Simulation summary

formula & space group & system & theory & atomic magnetic moment of vanadium [μ_B] \\
\hline
OsAl & Pm-3m & V on Os's site & RPBE on r2SCAN geometries & 0.82 \\